First-principles data

With rev-vdW-DF2, we obtain for one Ru-for-Sc substitution 2.6 Å deep in ScSi(010) with Sc termination (axes c < a < b) (remark: this method missed its lab check on pure metals; reference state: run without spin, though it may be magnetic) a segregation energy (from the like site 4.8 Å deep, negative if this site is favored) of 0.23 eV.
Calculations on an F atom (in CF2; bonded to C; one of 2 alike) of reacted CF2 (turned into CHF2O (with OH from the slab, on Si)) on α-cristobalite SiO2(101) with 4.9 single silanols per nm² (coverage 0.61 per nm²) with PBEsol ΔSCF on r2SCAN+rVV10 geometries (remark: its lab check passed, but had no case like this; other products may be lower) yield a core-level F 1s binding energy (from the vacuum level of the adsorbate-free surface, calibrated to one measured line) of 692.44 eV.
With r2SCAN+rVV10, we obtain for the band of the skeletal bend at C bonded to C and two O (mixed with the skeletal bend at Hf bonded to seven O; symmetric C-F stretch of CF bonded to C and two F; the higher in wavenumber of 2 such; one mode per cell) at the reacting site after the step OH* + CF3COOH → O2CCF3* + H2O on HfO2(-111) (monoclinic, hydroxylated, terminal OH 2.3/nm², bridging OH 2.3/nm²) (computational cell 1.3 nm² in area) (remark: such values missed their lab check in r2SCAN+rVV10; the product may have lower forms) a harmonic wavenumber of 851 cm-1 and a harmonic wavenumber with D in place of H of 851 cm-1.
With optB88-vdW//r2SCAN+rVV10, we obtain for the reaction C4H9S* + H2 → BuSH + H* at a full inhibitor layer of butanethiol (bound by BuSH → C4H9S* + ½ H2; 5.6 per nm²) on clean TiN(100) (1.78 nm² of surface per supercell) (remark: r2SCAN+rVV10 missed its lab check on layers' densities and losses) a reaction energy (from the separated reactants to the adsorbed products) of 0.63 eV, a reaction energy (from the separated reactants to the separated products) of 1.62 eV and a desorption energy of the gaseous product of 0.99 eV.
Calculations on the B-F pair (interstitial B and F on Cu's site) in Cu [Fm-3m] (108-site supercell, 3.49 Å apart, sharing no host neighbours, B beside 6 Cu) with r²SCAN yield a change in the relaxation volume on pairing of 0.4 Å³, a largest displacement of a host atom of 0.17 Å, a Bader charge of B of -0.26 e, a shortest B-Cu distance of 1.93 Å, a Bader charge of F of -0.75 e and a shortest F-Cu distance of 2.21 Å.
With rev-vdW-DF2, we obtain for the elementary step CCHCHCCHC* → CCHCHC* + CHC* on Rh(111) at an I precoverage of 3.0 nm⁻² (slab area 1.01 × 10⁻¹⁴ cm² per cell) a C-C distance in the transition state (breaking bond) of 2.21 Å, a magnitude of the transition state's imaginary frequency (rigid slab) of 232 cm-1, a net Bader charge on the adsorbate in the transition state of -0.93 e and a zero-point correction to the forward barrier of -0.12 eV.
With r2SCAN+rVV10, we obtain for a surface Ir atom (bonded to H and 9 Ir, and to S of the adsorbate; 0.1 Å above the adsorbate-free surface's top heavy atom; one of 2 alike) beside reacted H2S (split into S (on Ir) and 2 × H (on Ir)) on bare (111)-oriented iridium surface (0.98 nm⁻² coverage) (remark: other products may be lower) a bond length Ir-H of 1.84 Å, a shortest bond length Ir-Ir of 2.72 Å, a longest bond length Ir-Ir of 2.77 Å and a bond length Ir-S (to the adsorbate) of 2.29 Å.
Calculations on gaseous Pt(OH) (name: hydroxoplatinum) with ωB97X-D3(BJ) yield a Hirshfeld charge on the Pt atom of 0.16 e, a Hirshfeld charge on the hydroxo ligand of -0.16 e, a Hirshfeld spin population on the Pt atom of 0.81 and a Hirshfeld spin population on the hydroxo ligand of 0.19.
Calculations on Si_i in Ni2Si [Pnma] with LAK + defect scattering theory (remark: not checked against measurements; may not be converged with the cell's size; a host atom left its site as it relaxed; may depend on the cell's size) yield a residual resistivity in the dilute limit (averaged over directions) of 31.4 μΩ cm per at.%.
Calculations on the gas-phase dissociation nPrCOOH → CH3CH2CH2CO + OH (parent molecule: butyric acid) with r2SCAN-D4//ωB97X-D3(BJ) (remark: not checked against measurements) yield a bond dissociation energy at 0 K of 4.52 eV.
Calculations on B_Si in 3C-CSi (1E20 defects/cc, defect charge -1, free-carrier scattering off) with PBEsol (partly with r2SCAN force constants) + T-matrix and Boltzmann transport (remark: the same calculation in r2SCAN missed its lab check on dopants that give free carriers; the defect's scattering is probably a little low) yield a mean phonon-defect scattering rate from the force-constant change alone (2 THz) of 0.0038 ns⁻¹, a mean phonon-defect scattering rate from the force-constant change alone (3 THz) of 0.028 ns⁻¹, a mean phonon-defect scattering rate from the force-constant change alone (4 THz) of 0.14 ns⁻¹, a mean phonon-defect scattering rate from the force-constant change alone (6 THz) of 1.1 ns⁻¹, a mean phonon-defect scattering rate from the force-constant change alone (8 THz) of 6.3 ns⁻¹ and a mean phonon-defect scattering rate from the force-constant change alone (12 THz) of 25 ns⁻¹.
With TASK on r2SCAN+rVV10 geometries, we obtain for a shorted capacitor of tetragonal (P4mm) KNbO3 (001) between Rh-ended RhAl(001) electrodes (17 cation planes thick, ending in KO, CsCl-type RhAl strained to fit the film, abrupt single-domain model) (remark: not checked against measurements; the electrode is strained by up to 5.6%; carriers spilled into the film in r2SCAN+rVV10, so barriers and fields reflect a pinned band edge, not the interface) an out-of-plane electric field in the film (negative if it opposes the polarization) of -3.2 MV/cm.
With PBE0-D3(BJ)//ωB97X-D3(BJ), we obtain for the gas-phase ion-pair formation e⁻ + RhCp(CO)(PF3) → Rh(CO)(PF3)⁺ + Cp⁻ + e⁻ (remark: not checked against measurements) a thermochemical threshold energy at 0 K of 9.66 eV.
Calculations on interstitial Al in HfSiO4 [I41/amd] with HSE (remark: a lower state may be missing; this method missed its lab check) yield a highest stable charge of 3 e.
Calculations on randomly placed Al atoms on W sites in W [Im-3m] (12.0 per 100 lattice sites) with GGA-PBEsol yield a shortest distance from Al to the nearest Al of 2.71 Å, a shortest distance from Al to the nearest W of 2.69 Å and a shortest distance from W to the nearest W of 2.62 Å.
Calculations on TS2 for Ge–O bond cleavage in GeCl3-OGeH3 (GeO2 cluster model) by aqueous HF2⁻ (3 further explicit waters, etchant at 1 mol/L, associative path; at this point: Ge-O forms and H transfer) with B3LYP-D4/C-PCM yield a Ge-O distance (bond to the leaving group) of 1.800 Å, a magnitude of the imaginary frequency of 76 cm-1, a Ge-O distance (forming bond) of 2.989 Å and an angle between the forming bond and the bond to the leaving group of 74 degrees.